Computed values

Crystal	Space group	Functional	Density of states at the Fermi level [per eV per atom]
Mg4RhPdSi2	P-6m2	DFT (r2SCAN)	0.17
Ti3MoZn2	Cmmm	DFT (r2SCAN)	0.96
Sc2Rh3Zn	P-3m1	DFT (r2SCAN)	0.23
Y4PtAsTe2	P2/m	r²SCAN+rVV10	0.58
Mg3Ga	I4/mmm	DFT (r2SCAN)	0.37
Y3Co2Zn9	Immm	DFT (r2SCAN)	0.55
LaNiSb2	I4/mmm	DFT (r2SCAN)	0.66
Ba2Pt2In3	C2/m	DFT (r2SCAN)	0.54